* Rb2SiCl6 (space group Fm-3m, #225): r²SCAN+rVV10 shortest Si–Cl bond length 2.23 Å, shortest Rb–Cl bond length 3.45 Å
* Pt3RhSr2Si4 (space group P-4m2, #115): DFT (r2SCAN) shortest Pt–Si bond length 2.45 Å, shortest Rh–Si bond length 2.47 Å, shortest Sr–Pt bond length 3.22 Å